Simulation summary

formula; space group; lab value; functional; K0 [GPa]
Cs2ReCl6; Fm-3m; -; DFT (PBE); 9
AlSc2N3; P-3m1; -; DFT (PBEsol); 225
rock-salt TaC; -; bulk modulus 283 GPa (rock salt, single crystal, from measured single-crystal elastic constants); DFT (PBE); 326
Mn3FePt12; P4/mmm; -; PET-OMat-S (machine-learned potential); 192